Simulation summary

DFT-HSE06 run on Mn3Ni2 [#123], (110) surface, 7.8 Å film finished: work function = 3.88 eV
DFT-HSE06 run on hexagonal GdInO3, point defect Ba_Gd (site 2 of 2), 1 in 6 finished: calculated widest gap near the Fermi level = 3.081 eV, calculated gap between filled and empty levels = 0.000 eV, net spin moment of the cell = 34 μB, largest spin moment on one atom = 6.843 μB
DFT-PBEsol run on HfTaVSi6 [#3], point defect Ga_Si (next to 1 Hf, 5 Si, 1 Ta and 3 V), 1 in 24 finished: density of states within about 0.4 eV of the Fermi level = 0.296 states/eV per atom
SG4 run on Ta5Nb6Pd [#71], point defect V_Nb⁰ (next to 1 Pd and 7 Ta), 24-atom cell, from the pure elements (remark: doubtful: it includes the strain energy of another functional's geometry) finished: defect formation energy = 3.65 eV
rSCAN run on MgGeO3 ilmenite, point defect Mn_Mg, 1 in 8 finished: net spin moment of the cell = 5 μB, largest spin moment on one atom = 4.505 μB
DFT (LDA) run on Hf2Si [#140], point defect Mg_Si, 1 in 8 finished: density of states within about 0.4 eV of the Fermi level = 0.618 states/eV per atom
DFT-PBEsol run on LaCN2F [Cmcm] finished: energy of formation = -1.73 eV/atom
PBEsol+SOC run on Na2LiScCl6 [#146], point defect Cd_Na (site 2 of 2), 1 in 6 finished: net spin moment of the cell = 1.002 μB, largest spin moment on one atom = 0.326 μB, largest orbital moment on one atom, in size = 0.002 μB